Calculated properties

[r²SCAN] Hf₂ZrRu₃Ge₂Si in No. 38: average distance d_avg from Zr to the 11 nearest atoms = 2.894 Å